Computed values

Within PBEsol ΔSCF on r2SCAN+rVV10 geometries, an O atom (in C5MoO5; bonded to C; accepting an H bond from O; one of 4 alike) of the adsorbed product of the step Mo(CO)6 → Mo(CO)5* + CO on (101) face of alpha-cristobalite SiO$_2$ carrying 4.9 hydroxyls per square nanometre as single silanols (coverage 0.61 × 10¹⁴ cm⁻²) (remark: its lab check passed, but had no case like this; the product may have lower forms) is found to have an O 1s BE (vs. E$_{vac}$ of the adsorbate-free surface, one-point calibration to experiment) of 538.74 eV and an O 1s core-level shift with respect to the substrate line of 0.80 eV.